Computed values

- hexagonal FeGa$_{6}$Ge$_{2}$ (iron gallium germanide) (P-62m), lattice parameters set to FeAl$_{6}$Ge$_{2}$ values: MACE-MPA-0 (machine-learned potential) isotropic shear modulus μ (Hill approximation) 10.64 GPa, Young's modulus (Voigt–Reuss–Hill average) 30.84 GPa, elastic stiffness constant C$_{11}$ 130.2 GPa, elastic stiffness constant C$_{12}$ 120.0 GPa, elastic stiffness constant C$_{13}$ 87.06 GPa, elastic stiffness constant C$_{33}$ 99.19 GPa
- rhombohedral CaAl$_{2}$As$_{2}$ (calcium aluminum arsenide) (R-3m): PET-OMat-S (machine-learned potential) isotropic shear modulus μ (Hill approximation) 39.73 GPa, Young's modulus (Voigt–Reuss–Hill average) 96.76 GPa, elastic stiffness constant C$_{11}$ 120.0 GPa, elastic stiffness constant C$_{12}$ 25.45 GPa, elastic stiffness constant C$_{13}$ 30.11 GPa, elastic stiffness constant C$_{33}$ 103.4 GPa
- orthorhombic intermetallic Pt$_{3}$Cu$_{3}$Ga$_{2}$ (Pmmm): PET-OMat-S (machine-learned potential) isotropic shear modulus μ (Hill approximation) 59.44 GPa, Young's modulus (Voigt–Reuss–Hill average) 159.8 GPa, ν (Hill average) 0.344, longitudinal acoustic velocity (polycrystalline average) 4.295 km/s, speed of sound (shear waves, polycrystal) 2.094 km/s, Debye temperature from elastic constants 290.5 K
- monoclinic Cu$_{2}$CaGeS$_{2}$Se$_{2}$ (C2): MACE-MPA-0 (machine-learned potential) isotropic shear modulus μ (Hill approximation) 10.88 GPa, Young's modulus (Voigt–Reuss–Hill average) 30.28 GPa, ν (Hill average) 0.392, longitudinal acoustic velocity (polycrystalline average) 3.782 km/s, speed of sound (shear waves, polycrystal) 1.596 km/s, Debye temperature from elastic constants 190.5 K